First-principles data

| Compound | Symmetry | Theory | Shear modulus [GPa] | Young's modulus [GPa] |
|---|---|---|---|---|
| Sn₃Ac | P6₃/mmc | DFT-r2SCAN | 19 | 50 |